Calculated properties

hexagonal Ni₅Ir (P6̄2m), (101̄0)-oriented surface, 7.5 Å film
functional: HSE
density of states within about 0.2 eV of the Fermi level: 0.216 states/eV per atom
spin polarisation near the Fermi level: -12.83 %
largest spin moment on one atom: 1.265 μB

trigonal Bi₂Zn₂Ba (P3̄m1), (101̄1)-oriented surface, 10.8 Å film
functional: r2SCAN+SOC
remark: doubtful: it includes the strain energy of another functional's geometry
surface energy: 0.26 J/m2

Mg3Y3IrZn2 (P-62m), (10-10) surface, 18.5 Å film
functional: HSE
remark: doubtful: it includes the strain energy of another functional's geometry
surface energy: 1.10 J/m2

tetragonal SnSi₃ (P4̄m2), neutral V_Si defect (site 1 of 5), 24-atom cell
functional: r²SCAN
mean outward shift of the defect site's first shell of neighbours: -0.240 Å
largest shift of a host atom: 0.329 Å

IrKS₂, (112̄0) thin film, about 11 Å thick (on the ordered crystal's own axes)
functional: GGA-PBEsol
lattice constant a: 6.363 Å
lattice constant b: 6.818 Å
mean distance to the nearest neighbour: 2.505 Å
height between the outermost atoms: 10.48 Å

Pd2Cu3Ga8 (Cmmm), Zn substituting for Ga (next to 4 Cu, 4 Ga and 2 Pd), 1 in 16
functional: r²SCAN
density of states within about 0.4 eV of the Fermi level: 0.295 states/eV per atom

InAlAs2 (P3m1), (11-20) surface, 8.3 Å film
functional: DFT-LDA
electron affinity: 3.95 eV

Sc2InN3 (Pmmn)
functional: HSE
computed smallest direct gap: 2.123 eV

tetragonal CuRuMo₂ (P4mm), Pb_Mo defect (next to 2 Cu, 8 Mo and 4 Ru), 1 in 16
functional: GGA-PBEsol
density of states within about 0.4 eV of the Fermi level: 0.965 states/eV per atom

tetragonal BiZrY (I4/mmm), (100)-oriented surface, 4.3 Å film
functional: r2SCAN+SOC
work function: 3.54 eV

antiperovskite Mn₄N (Pm3̄m), H_N defect, 1 in 7
functional: vdW-DF2
density of states within about 0.4 eV of the Fermi level: 1.545 states/eV per atom
spin polarisation near the Fermi level: 18.83 %
net spin moment of the cell: 74.99 μB
largest spin moment on one atom: 3.334 μB

tetragonal InSb₂AlAs₄ (I4̄)
functional: r²SCAN
formation energy: 0.04 eV/atom

monoclinic Al₃Ga₂Mg₂ (C2/m), (100)-oriented surface, 14.2 Å film
functional: r²SCAN
work function: 4.02 eV

Heusler AlNi₂Ti
functional: PBEsol+DMFT
largest lasting moment of a d shell in the paramagnet: 0.140 μB
largest instantaneous moment of a d shell: 1.606 μB
mass enhancement of the quasiparticles: 1.295

tetragonal Pd₂BaGeAs (I4/mmm)
functional: PET-OMAD-S (machine-learned potential)
formation energy: -0.75 eV/atom

ε-GaSe, Bi_Ga defect (site 1 of 2), 1 in 16
functional: vdW-DF
remark: doubtful: it includes the strain energy of another functional's geometry
substitution energy: 2.20 eV

HfTi3C2N2 (P4mm)
functional: GGA-PBEsol
bulk modulus: 271 GPa

cubic Hg₄Ni (Im3̄m), neutral Nᵢ defect, 25-atom cell
functional: r²SCAN
largest shift of a host atom: 0.237 Å

Hf4GePN2 (P-6m2), (11-20) surface, 8.2 Å film
functional: r²SCAN
density of states within about 0.2 eV of the Fermi level: 0.456 states/eV per atom

A15 Mo3Al (Pm-3n), Ru substituting for Mo, 1 in 24
functional: optB88-vdW
remark: doubtful: it includes the strain energy of another functional's geometry
substitution energy: 0.06 eV

orthorhombic V₅Ti (Cmmm), (100)-oriented surface, 6.4 Å film
functional: r²SCAN
work function: 4.88 eV

trigonal Au₂Ca₂AsSb (P3m1), (112̄0)-oriented surface, 9.0 Å film
functional: MVS
ionization energy: 4.51 eV

PdCo₂La₆, (112̄0) thin film, about 14 Å thick ({10-10} on the underlying hexagonal axes)
functional: GGA-PBEsol
lattice constant a: 6.468 Å
lattice constant b: 12.06 Å
mean distance to the nearest neighbour: 2.649 Å
height between the outermost atoms: 12.30 Å

tetragonal Ir₃Ge (I4/mcm)
functional: GGA-PBEsol
formation energy: -0.11 eV/atom

rhombohedral Sc₂TeSe (R3̄m)
functional: r2SCAN+D3(BJ)
remark: doubtful: it includes the strain energy of another functional's geometry
formation energy: -1.61 eV/atom

Au3Sn2Sb (C2/c), (001) surface, 9.5 Å film
functional: GGA-PBEsol
work function: 4.32 eV

tetragonal WNbTa₄ (P4/mmm), (110)-oriented surface, 9.2 Å film
functional: HSE
remark: doubtful
density of states within about 0.2 eV of the Fermi level: 0.709 states/eV per atom

α-Mg₂C₃, (001)-oriented surface, 7.4 Å film
functional: DFT-LDA
computed smallest direct gap: 1.113 eV

tetragonal GaRu₄Sc₅ (P4/mmm), neutral V_Ru defect (site 2 of 2), 40-atom cell, from the pure elements
functional: OFR2
remark: doubtful: it includes the strain energy of another functional's geometry
formation energy: 1.14 eV

trigonal TaSnTiSe₆ (P3m1), As_Se defect (site 6 of 6), 1 in 24
functional: HSE06+D3(BJ)
density of states within about 0.4 eV of the Fermi level: 0.211 states/eV per atom

tetragonal ZrBaO₃ (I4/mcm)
functional: HSE
bulk modulus: 160 GPa

tetragonal ZnPt₂ScSr (I4̄m2)
functional: optB86b-vdW
remark: doubtful: it includes the strain energy of another functional's geometry
formation energy: -0.89 eV/atom